Calculated properties

When the recoil ejection of Cl from the surface of initially bare Si(100), with buckled dimers (p(2×2)), then modified (added HCl: 1.7 per nm²) (kick along the outward normal to the Cl atom, which has 1 Cl-Si bond to the surface and is outermost, 1.18 nm² cell at 0 K, one trajectory after a recoil of 5.04 eV) is calculated with r2SCAN molecular dynamics, the maximum attractive force on the departing Cl atom is 2.61 eV/Å, the Cl rise at F_max is 0.60 Å, the polar angle of the outgoing velocity as the Cl comes free is 17 degrees, the in-plane Ek of the Cl recoil as it escapes the surface is 0.06 eV, the lattice kinetic energy as the departing Cl atom clears the slab is 0.29 eV and the maximum slab-atom displacement d_max as the Cl clears the surface is 0.36 Å. When the recoil ejection of Cl from the surface of hydroxylated monoclinic HfO2(-111), with 2.3 terminal OH and 2.3 bridging OH per nm², then modified (OH replaced by Cl: 3.1 per nm²) (6.889 eV primary knock-on atom Cl, 0.28 Å deeper than the outermost atom, 2 Cl–Hf bonds to the slab, directed along the normal toward vacuum, 1.31 nm² cell, 0 K, one simulation) is calculated with r2SCAN molecular dynamics (remark: the fragment may still share charge with the slab where its flight was stopped), the maximum attractive force on the departing Cl atom is 2.33 eV/Å, the Cl rise at F_max is 0.78 Å, the polar angle of the outgoing velocity as the Cl comes free is 13 degrees, the in-plane Ek of the Cl recoil as it escapes the surface is 0.10 eV, the lattice kinetic energy as the departing Cl atom clears the slab is 0.18 eV and the maximum slab-atom displacement d_max as the Cl clears the surface is 0.29 Å. We ran r2SCAN molecular dynamics on the recoil ejection of Cl from the surface of Si0.5Ge0.5(100)-(2×1), with one H on each dimer atom, then modified (H replaced by Cl: 6.5 per nm²) (kick along the outward normal to the Cl atom, which has 1 Cl-Ge bond to the surface and is outermost, 1.22 nm² cell at 0 K, one trajectory after a recoil of 4.014 eV) and found that its maximum attractive force on the departing Cl atom is 2.34 eV/Å, its Cl rise at F_max is 0.58 Å, its polar angle of the outgoing velocity as the Cl comes free is 20 degrees, its in-plane Ek of the Cl recoil as it escapes the surface is 0.05 eV, its lattice kinetic energy as the departing Cl atom clears the slab is 0.15 eV and its maximum slab-atom displacement d_max as the Cl clears the surface is 0.41 Å.